Computed values

B on Ti's site in rutile TiO2 (space group P42/mnm) (in the growth that favours it most) was studied in r2SCAN with HSE06 band edges (remark: further charges may be stable), where its formation energy with Fermi level at valence band top (charge +3) equals 0.09 eV, its formation energy with Fermi level at valence band top (charge +2) equals 0.90 eV, its formation energy with Fermi level at valence band top (charge +1) equals 2.46 eV and its formation energy with Fermi level at valence band top (charge -1) equals 3.09 eV.

Within r2SCAN with HSE06 band edges, Be_B in monoclinic KBOF₂ (space group P2₁/c) (Wyck. 4e, frac. coords 0.08 0.15 0.18, defect's lowest-energy growth limit) is found to have a formation energy with Fermi level at valence band top (charge 0) of 2.36 eV and a formation energy with Fermi level at valence band top (charge -1) of 4.59 eV.

Within r2SCAN with HSE06 band edges, Te_As in orthorhombic calcium gallium arsenide (Ca₅Ga₂As₆) (space group Pbam) (Wyckoff position 4h (0.16, 0.1, 0.5), at the chemical potential limit most favourable to the defect) is found to have a formation energy with Fermi level at valence band top (charge +1) of 0.68 eV, a formation energy with Fermi level at valence band top (charge 0) of 1.20 eV and a formation energy with Fermi level at valence band top (charge -1) of 1.77 eV.

Vanadium replacing antimony in rhombohedral BiSbTe₃ (space group R3m) (defect formation energy minimized over growth conditions) was studied in r2SCAN+rVV10 with HSE06 band edges, where its formation energy with Fermi level at valence band top (charge 0) equals 0.55 eV and its formation energy with Fermi level at valence band top (charge -1) equals 0.62 eV.

Within r2SCAN with HSE06 band edges, N on S's site in CdZn3S4 (space group P-43m) (in the growth that favours it most) (remark: further charges may be stable) is found to have a formation energy with Fermi level at valence band top (charge +3) of 3.33 eV, a formation energy with Fermi level at valence band top (charge +2) of 3.09 eV, a formation energy with Fermi level at valence band top (charge +1) of 3.19 eV, a formation energy with Fermi level at valence band top (charge 0) of 3.10 eV and a formation energy with Fermi level at valence band top (charge -1) of 3.69 eV.

Hᵢ in monoclinic Na₄MgTeO₆ (space group C2) (defect formation energy minimized over growth conditions) was studied in r2SCAN with HSE06 band edges, where its formation energy with Fermi level at valence band top (charge +1) equals -1.66 eV, its formation energy with Fermi level at valence band top (charge 0) equals 1.93 eV and its formation energy with Fermi level at valence band top (charge -1) equals 5.72 eV.

Within r2SCAN+rVV10 with HSE06 band edges, Seᵢ in 3R-molybdenum diselenide (defect formation energy minimized over growth conditions) is found to have a formation energy with Fermi level at valence band top (charge +3) of 4.64 eV, a formation energy with Fermi level at valence band top (charge +2) of 4.13 eV, a formation energy with Fermi level at valence band top (charge +1) of 3.75 eV, a formation energy with Fermi level at valence band top (charge 0) of 3.72 eV, a formation energy with Fermi level at valence band top (charge -1) of 5.52 eV and a formation energy with Fermi level at valence band top (charge -2) of 6.72 eV.

Hᵢ in monoclinic bismuth magnesium oxide (Bi₂MgO₄) (space group C2/m) (defect formation energy minimized over growth conditions) was studied in r2SCAN with HSE06 band edges, where its formation energy with Fermi level at valence band top (charge +1) equals -1.48 eV and its formation energy with Fermi level at valence band top (charge -1) equals 4.11 eV.

Within r2SCAN with HSE06 band edges, Oᵢ in monoclinic lead titanium oxide (PbTi₂O₆) (space group C2/m) (in equilibrium with the host's decomposition products) is found to have a formation energy with Fermi level at valence band top (charge -2) of 6.70 eV.

Al_Mg in monoclinic Li₄Ca₂MgSi₂N₆ (space group C2/m) (defect formation energy minimized over growth conditions) was studied in r2SCAN with HSE06 band edges, where its formation energy with Fermi level at valence band top (charge +1) equals -1.00 eV.

C_N in tetragonal magnesium boron nitride (space group P4/mmm) (2g site at (0, 0, 0.33), under growth conditions most favorable to the defect) was studied in r2SCAN with HSE06 band edges (remark: further charges may be stable), where its formation energy with Fermi level at valence band top (charge -1) equals 1.17 eV.

F_O in orthorhombic Y₂TiO₅ (space group Pnma) (growth environment most conducive to this defect, lattice site 4c (0.49, 0.25, 0.11)) was studied in r2SCAN with HSE06 band edges (remark: further charges may be stable), where its formation energy with Fermi level at valence band top (charge +1) equals -3.72 eV and its formation energy with Fermi level at valence band top (charge 0) equals 0.59 eV.